Calculated properties

Ga7Zr3N10 (R3m) / DFT (r2SCAN) / E_form -1.0 eV atom⁻¹
tetragonal Pb2ZnF6 (I4/mmm) / hybrid DFT (HSE06) / computed minimum direct band gap 6.20 eV
orthorhombic PaFeC2 (Amm2) / DFT (r2SCAN) / modulus of rigidity 98.4 GPa / tensile modulus 255 GPa
rhombohedral MgAl2SiO6 (R3) / DFT (r2SCAN) / total magnetic moment per atom 0.0 Bohr magnetons per atom